Simulation summary

At the DFT (r2SCAN) level, Mg₃La₃Ca₂ (Immm) shows a density of states at the Fermi level of 0.98 per eV per atom.
At the DFT (r2SCAN) level, Co₂VTi (P4/mmm) shows a reflectance at 450 nm of 55 %, a reflectance at 550 nm of 52 %, a reflectance at 633 nm of 50 % and a reflectance at 650 nm of 50 %.
At the DFT (r2SCAN) level, the 193Ir Mössbauer spectrum of SnIrTi (Cm) shows a site-averaged isomer shift δIS (rel. to Ir metal) of 0.74 mm/s.
According to DFT (r2SCAN), Au3Al2 (Pnma) has a volume per atom of 17.7 Å³/atom.